{"formula": "amorphous SiO2 with a surface OH concentration of 4.1 × 10¹⁴ cm⁻²", "case": "etch step (*O)3SiF + CF4(g) → (*O)2SiF2 + *OCF3 (CF4 breaking the Si-O back bond), at the Si that starts bonded to F at 1.56, O at 1.61, O at 1.62 and O at 1.63 Å, whose 1.63 Å bond breaks, 1.45 nm² cell", "xc": "transition-state theory on rev-vdW-DF2//r2SCAN+rVV10", "remark": "r2SCAN+rVV10 missed its lab check on barriers; one patch of a glass that a learned potential made; one site of one small amorphous model; the surface is metastable, as it has a lower form", "log10 of the rate of crossing the barrier in s⁻¹ (from the gas at 1 Torr, per free site, 25 °C)": -38.6, "log10 of the rate of crossing the barrier in s⁻¹ (from the gas at 1 Torr, per free site, 250 °C)": -21.1, "log10 of the rate of crossing the barrier in s⁻¹ (from the gas at 1 Torr, per free site, 600 °C)": -11.5, "log10 of the rate constant of crossing the barrier in s⁻¹ (from the adsorbed state, 25 °C)": -36.7, "log10 of the rate constant of crossing the barrier in s⁻¹ (from the adsorbed state, 250 °C)": -15.9, "log10 of the rate constant of crossing the barrier in s⁻¹ (from the adsorbed state, 600 °C)": -4.7}
{"formula": "mono-H-terminated Si(111), one H per top-layer Si", "case": "etch step (*Si)SiH3 + HCl(g) → *SiH + SiH3Cl(g) (HCl breaking the last Si-Si back bond), 1.15 nm² cell", "xc": "transition-state theory on rev-vdW-DF2//r2SCAN+rVV10", "remark": "r2SCAN+rVV10 missed its lab check on barriers", "log10 of the rate of crossing the barrier in s⁻¹ (from the gas at 1 Torr, per free site, 25 °C)": -17.5, "log10 of the rate of crossing the barrier in s⁻¹ (from the gas at 1 Torr, per free site, 250 °C)": -9.0, "log10 of the rate of crossing the barrier in s⁻¹ (from the gas at 1 Torr, per free site, 600 °C)": -4.4, "log10 of the rate constant of crossing the barrier in s⁻¹ (from the adsorbed state, 25 °C)": -10.5}